Compound; Space group; System; Functional; Remark; Result
ligand-exchange intermediate for RhCl(PF₃)₂(g) + SiH₂Cl₂(g) → RhH(PF₃)₂(g) + SiHCl₃(g); -; singlet, of the bonds the reaction breaks or makes it has only Rh-Cl (old) and Rh-H (new); PBE0-D3(BJ)//ωB97X-D3(BJ); not checked against measurements; enthalpy at 298 K relative to the separated reactants -97.3 kJ/mol
HfO₄Zr; Pc; Zn-for-Hf substitution, chemically ordered alloy, most stable configuration at every charge state; r2SCAN; "a doubtful state; not checked against measurements"; "relaxation volume (charge 0) 4.2 Å³; slope of the formation energy with tensile biaxial strain in the (001) plane (charge 0) -7 meV/%; slope of the formation energy with tensile strain under uniaxial stress along [100] (charge 0) 34 meV/%"
dissociation of adsorbed CH₃CH₂C to adsorbed CH₃CHC and H on Sc/Si-terminated ScSi(010) (unit cell with c < a < b); -; -; harmonic transition-state theory on rev-vdW-DF2; this method missed its lab check on barriers; log10 of the backward rate constant in s⁻¹ (300 °C, per site at unit coverages) 5.9
beta-N₄Si₃; -; As-for-Si substitution, charge 0, spin 1/2, about Cs symmetry, nucleus: Si with 4 N at 1.68 to 1.73 Å, 3.02 Å from the atom with the most spin, mean of 2 alike; PBEsol on HSE06 geometries; "this charge is never the stable one; the isotropic part lacks core polarization"; "isotropic ²⁹Si hyperfine coupling a -20.5 MHz; axial ²⁹Si hyperfine coupling b (A∥ = a + 2b) -3.19 MHz"
single copper adatom on suspended monolayer HfS₂ (1T polytype) without defects; -; -; RPBE on r²SCAN+rVV10 geometries; the same calculation in r2SCAN+rVV10 missed its lab check; binding energy (at its deepest site, against the free atom, positive if bound) 1.96 eV
HNMe2 adsorbed on α-cristobalite SiO2(101) with 4.9 Si-CH3 per nm²; -; 0.61 intact molecules per nm²; ωB97M-V//r²SCAN+rVV10; not checked against measurements; adsorption energy (negative if bound) -0.42 eV
low-density amorphous InGaZnO₄ (4.75 g/cm³); -; "O atom (bonded to 2 In and 1 Ga; 3.11 Å from the defect) at interstitial H (charge +1; as a hydroxyl; nearest metals Ga at 2.5 Å, Ga at 2.5 Å, Zn at 2.6 Å, In at 2.9 Å and In at 3.2 Å)"; HSE06 on r²SCAN geometries; "such values missed their lab check; a learned potential made the glass; the structure isn't a minimum in HSE06"; quadrupole coupling C_Q of ¹⁷O 5.25 MHz
formation of C* and OH* from CH* and O* on the Mo(111) facet; -; -; optB88-vdW//rev-vdW-DF2; not checked against measurements; reaction energy (each species adsorbed separately) 0.63 eV
the reaction Al(CH3)(Cp)* → Al(CH3)* + (Cp)* on Al-terminated Al3Ta(110); -; -; harmonic transition-state theory on rev-vdW-DF2; "this method missed its lab check on barriers; the saddle has no imaginary mode on a rigid slab"; "log10 of the forward rate constant in s⁻¹ (200 °C) 9.4; log10 of the forward rate constant in s⁻¹ (300 °C) 10.0; log10 of the forward rate constant in s⁻¹ (400 °C) 10.4; log10 of the backward rate constant in s⁻¹ (300 °C, per site at unit coverages) 9.7"
second intermediate in the aqueous cleavage of the Si-O bond of Si(OH)2-O in the ring Si(OH)2O(Si(OH)2O) (a cluster model of strained SiO2) by H3PO4; -; "3 further explicit waters, etchant at 1 mol/L, associative path; at this point: adduct"; B3LYP-D4/C-PCM; -; Si-O distance (bond to the leaving group) 1.828 Å
a-HfO₂ with an OH site density of 6.7 sites/nm²; -; "(cyclopentadienyl)tris(dimethylamido)hafnium adsorbed on a full inhibitor layer of bis(dimethylamino)dimethylsilane (bound by SiMe2(NMe2)2 + H* → SiC4H12N* + C2H7N; 1.7 per nm²), 1.19 nm² of surface per supercell"; transition-state theory on ωB97M-V//r²SCAN+rVV10; "not checked against measurements; one patch of a glass that a learned potential made; with estimated vibrations"; "Arrhenius activation energy of molecular desorption (250 °C) 0.82 eV; log10 of the rate constant of molecular desorption in s⁻¹ (150 °C) 9.4; log10 of the rate constant of molecular desorption in s⁻¹ (250 °C) 11.2; log10 of the rate constant of molecular desorption in s⁻¹ (350 °C) 12.5"
Si; -; B interstitial, at the global minimum of its migration energy profile; r2SCAN; this method missed its lab check; "lowest principal value of the elastic dipole (positive if it expands the crystal) (charge -1, Fermi level at the valence band top) -7.2 eV; middle principal value of the elastic dipole (positive if it expands the crystal) (charge -1, Fermi level at the valence band top) -6.4 eV; highest principal value of the elastic dipole (positive if it expands the crystal) (charge -1, Fermi level at the valence band top) 14.8 eV"
the reaction Si3H8* → SiH3SiH2SiH2* + H* on Si-terminated C54-TiSi2(111) precovered with 10.3 Cl per nm²; -; 1.36 nm² cell; r²SCAN+rVV10//rev-vdW-DF2; "the same calculation in rev-vdW-DF2 missed its lab check on clean surfaces' barriers; the surface itself rearranges; the layer rearranges into a lower form than its reference; an adsorbed state may be short-lived; it may split as it lands; the layer has a lower arrangement that the search missed; counts from the reactant's rearranged layer; the top may be too high, as its layer is in a higher form than the reactant's; may include a further rebuilding of the surface"; activation barrier from the adsorbed reactant 2.17 eV
Al(CH3CH(CH2)CH3)2(acac) on Al/Sc-terminated Al3Sc(111); -; acac: acetylacetonate; rev-vdW-DF2; this method missed its lab check on binding energies; "harmonic free energy of adsorption at 10 Pa (200 °C) -0.02 eV; harmonic free energy of adsorption at 10 Pa (300 °C) 0.32 eV; harmonic free energy of adsorption at 10 Pa (400 °C) 0.66 eV"
gaseous Ta(NEt)I3⁺; -; doublet, cation of: (ethylimido)triiodotantalum; ωB97X-D3(BJ); -; "lowest Hirshfeld spin population on one I atom 0.02; highest Hirshfeld spin population on one I atom 0.19"
surface-fluorinated bixbyite In₂O₃(111) (F coverage: 3.4 atoms/nm²); -; ligand transfer F* + Al(CH3)3 → CH3* + AlF(CH3)2, which hands CH3 to a top In atom (originally bonded to 3 O and 3 F), periodic surface cell, 1.78 nm² in area; transition-state theory on r²SCAN+rVV10; "this method missed its lab check on barriers; a higher saddle may lie on the way; the products lie above the transition state"; "log10 of the rate constant of crossing the barrier in s⁻¹ (from the adsorbed state, 150 °C) -2.2; log10 of the rate constant of crossing the barrier in s⁻¹ (from the adsorbed state, 250 °C) 0.3; log10 of the rate constant of crossing the barrier in s⁻¹ (from the adsorbed state, 350 °C) 2.1"
Mo_2 cluster on 1L-MoTe₂; -; lowest-lying isomer found, unreacted with the support; PBEsol; "the same calculation in r2SCAN+rVV10 missed its lab check; an atom lies within the surface; includes the cost of raising sunken adatoms to the surface; rests on an intact structure that is metastable against reacting with the surface"; "binding energy per atom against isolated adatoms (positive if bound) -1.07 eV; energy to detach one atom as an isolated adatom -2.13 eV"
H on O's site in a stack of monoclinic ZrO2(010) between TiN(001) electrodes; -; 1.8 Å from the electrode's outer plane at interface 1, at a site bonded to 1 Ti + 2 Zr, 9.2×10¹³ per cm²; HSE06; "one site in one model; not checked against measurements"; formation energy at the electrode's Fermi level (against H2 molecules and O2 molecules) 4.94 eV
gaseous In(OAc)2; -; name: bis(acetato)indium; ωB97M-V//ωB97X-D3(BJ); -; "change in the cation's energy on relaxing from the neutral's geometry -1.31 eV; change in the anion's energy on relaxing from the neutral's geometry -0.78 eV"
gaseous YH2⁺; -; singlet, cation of: yttrium dihydride; ωB97X-D3(BJ); -; "Y-H distance (center to ligand) 1.886 Å; H-Y-H angle 109 degrees"
interstitial H near the interface of HfO₂/SiO₂ on Si(110); -; 2.7 Å into the amorphous SiO2 from interface 4, the lower (110) face of Si against SiO2, bonded to 1 O at charge +1, bonded to 1 H at charge -1; HISS; "one site in one model; the defect moves or rebonds away from this site; its depth differs with its charge; the same calculation in HSE06 missed its lab check"; transition level above valence band of Si (+1/-1) 1.13 eV
substitutional Br at the Mo site 5.0 Å below the Si-terminated (112) surface of tetragonal MoSi₂; -; -; RPBE on rescaled rev-vdW-DF2 geometries; "the same calculation in rev-vdW-DF2 missed its lab check on pure metals; metastable, as a structure with a displaced host atom lies lower"; substitution energy (Br taken from gaseous HBr minus ½ H2, Mo returned to solid Mo) 7.78 eV
O⁻ production by DEA to gas-phase SbOCl₃ with SbCl₃ as the neutral fragment; -; -; ωB97M-V//ωB97X-D3(BJ); "not checked against measurements; unsure, as CCSD(T) disagrees"; thermochemical threshold energy at 0 K 0.71 eV
amorphous indium gallium zinc oxide with an atomic ratio of In:Ga:Zn = 2:1:2; -; O atom (bonded to 3 In and 1 Zn at 1.95 to 2.26 Å), pristine, quenched model 2; r2SCAN; "such values missed their lab check; a learned potential made the glass"; "quadrupole coupling C_Q of ¹⁷O 1.97 MHz; field-gradient asymmetry η 0.63"
gaseous Rh(CNMe); -; name: (methyl isocyanide)rhodium; ωB97X-D3(BJ); -; "Hirshfeld charge on the Rh atom 0.01 e; Hirshfeld charge on the methyl isocyanide ligand -0.01 e; Hirshfeld spin population on the Rh atom 1.02; Hirshfeld spin population on the methyl isocyanide ligand -0.02"
chlorine adatom on the (111) surface of rhodium; -; -; rev-vdW-DF2; this method missed its lab check; "adsorption energy (negative if bound) -3.60 eV; formation energy (against HCl(g) and H2(g)) -1.33 eV"
gas-phase reaction BH2(tBu) → BH3 + Me2C=CH2; -; -; ωB97M-V//PBE0-D3(BJ) in PySCF; not checked against measurements; reaction enthalpy at 298 K 114.5 kJ/mol
Ru (0001), bare; -; "(cyclopentadienyl)tris(dimethylamido)hafnium adsorbed on a full inhibitor layer of butylamine (bound by BuNH2 → C4H10N* + ½ H2; 2.5 per nm²), less one molecule per cell,, 1.57 nm² of surface per supercell"; rev-vdW-DF2//r²SCAN+rVV10; not checked against measurements; molecular adsorption energy (negative if bound) -1.70 eV
gas-phase reaction MoCp2H2 + NH3 → MoCpH2(NH2) + CpH; -; -; PBE0-D3(BJ); -; "magnitude of the transition state's imaginary frequency 1160 cm-1; N-H distance in the transition state (breaking bond) 1.409 Å; Mo-C distance in the transition state (breaking bond) 3.052 Å; C-H distance in the transition state (forming bond) 1.287 Å; Mo-N distance in the transition state (forming bond) 2.122 Å"
the gas-phase dissociation NEt2⁺ (rearranged) → CH3CH2NCH2⁺ + CH3; -; parent molecule: diethylaminyl radical; ωB97M-V//ωB97X-D3(BJ); not checked against measurements; dissociation energy at 0 K 4.78 eV
supported Au_6 cluster on bare TiN(111), Ti-terminated; -; lowest-lying isomer found, unreacted with the support; PBEsol; "the same calculation in r2SCAN+rVV10 missed its lab check; a larger cell may hold a lower, longer shape; the slab's magnetism may be an artefact"; "energy per atom relative to the bulk metal -0.89 eV; binding energy per atom against free atoms (positive if bound) 4.63 eV; energy to split into adsorbed clusters of 4 and 2 atoms 0.19 eV; energy to split into adsorbed clusters of 3 and 3 atoms 0.17 eV"
gas-phase reaction TiF(NMe2)3 → TiF(NMe2)2 + NMe2; -; -; a collision-limit estimate on r²SCAN-D4//PBE0-D3(BJ); not checked against measurements; "log10 of an upper bound on the high-pressure rate constant in s⁻¹ (200 °C) -15.1; log10 of an upper bound on the high-pressure rate constant in s⁻¹ (300 °C) -9.0; log10 of an upper bound on the high-pressure rate constant in s⁻¹ (400 °C) -4.6"